DFT results

Experimentally, unstrained NbB2 (AlB2 type, P6/mmm) has a band gap of 0 eV (a metal, no gap). AlB2-type NbB₂ (P6/mmm, No. 191) (-2% uniaxial strain along [0001]) was studied in r²SCAN, where its calculated band gap equals 0.00 eV.
AlLiK₈P₄ (C2/m, No. 12) (+1.5% biaxial strain in the (010) plane, other dimensions held) was studied in PBE (remark: doubtful: the gap is so narrow that the bands may be crossed or inverted), where its calculated band gap equals 0.02 eV.
Within PBE, NbAlO₄ (Imm2, No. 44) is found to have a calculated band gap of 3.74 eV.
Within PBEsol, MoTiSeTe₃ (P3m1, No. 156) is found to have a calculated band gap of 0.00 eV.
When Si0.5Ge0.5 (alloy, amorphous) is measured, the optical gap is 1.43 eV (film, hydrogenated a-Si,Ge:H, about 50 at.% Ge, magnetron sputtered, Tauc plot). SiGe (P1) (at 10 GPa) was studied in AM05, where its calculated band gap equals 0.00 eV.
Mg₂Pb₂S₃Se (P3m1, No. 156) was studied in PBEsol, where its calculated band gap equals 1.54 eV.
Within PBEsol, an atomically thin sheet of Sn₂TiS₆ (-1.5% biaxial strain in its plane) is found to have a calculated band gap of 0.49 eV.
CuNb (R3̄m, No. 166) was studied in PBE, where its calculated band gap equals 0.00 eV.